DFT results

beta-Si3N4 [P63/m], C on Si's site next to C on Si's site, net spin 0 μB at charge 0 and 1 μB at charge -1, in a metastable form at charge 0 / r²SCAN (remark: one charge is never the lowest (negative U); the pair isn't bound at some charges; such values missed their lab check) / E(q = 0, R<sub>eq</sub> of q = -1) − E(q = 0, R<sub>eq</sub> of q = 0) 0.86 eV / Huang–Rhys factor S for relaxation in charge state 0 from the geometry of charge state -1 9.7 / ħΩ (charge 0, 0/-1 configuration coordinate) 81 meV / E(q = -1, R<sub>eq</sub> of q = 0) − E(q = -1, R<sub>eq</sub> of q = -1) 0.80 eV / Huang–Rhys factor S for relaxation in charge state -1 from the geometry of charge state 0 9.4 / ħΩ (charge -1, 0/-1 configuration coordinate) 77 meV
rutile TiO<sub>2</sub>, Tc<sub>Ti</sub> defect, M<sub>tot</sub> = 1 μ_B at q = +2, M<sub>tot</sub> = 2 μ_B at q = +1 / HISS (remark: depends on the cell's size; such values missed their lab check) / E(q = +2, R<sub>eq</sub> of q = +1) − E(q = +2, R<sub>eq</sub> of q = +2) 1.02 eV / Huang–Rhys factor S for relaxation in charge state +2 from the geometry of charge state +1 22 / ħΩ (charge +2, +2/+1 configuration coordinate) 39 meV / E(q = +1, R<sub>eq</sub> of q = +2) − E(q = +1, R<sub>eq</sub> of q = +1) 1.08 eV / Huang–Rhys factor S for relaxation in charge state +1 from the geometry of charge state +2 26 / ħΩ (charge +1, +2/+1 configuration coordinate) 36 meV
diamond cubic Si [Fd-3m], Au on Si's site next to interstitial O, net spin 1 μB at charge 0 and 0 μB at charge -1 / HSE (remark: such values missed their lab check) / E(q = 0, R<sub>eq</sub> of q = -1) − E(q = 0, R<sub>eq</sub> of q = 0) 0.13 eV / Huang–Rhys factor S for relaxation in charge state 0 from the geometry of charge state -1 7.2 / ħΩ (charge 0, 0/-1 configuration coordinate) 18 meV / E(q = -1, R<sub>eq</sub> of q = 0) − E(q = -1, R<sub>eq</sub> of q = -1) 0.13 eV / Huang–Rhys factor S for relaxation in charge state -1 from the geometry of charge state 0 7.0 / ħΩ (charge -1, 0/-1 configuration coordinate) 18 meV
α-GaN, S<sub>N</sub>-O<sub>N</sub> associate, M<sub>tot</sub> = 1 μ_B at q = +1, M<sub>tot</sub> = 0 μ_B at q = 0 / HSE (remark: one charge is never the lowest (negative U); the pair isn't bound at some charges; such values missed their lab check) / E(q = +1, R<sub>eq</sub> of q = 0) − E(q = +1, R<sub>eq</sub> of q = +1) 1.30 eV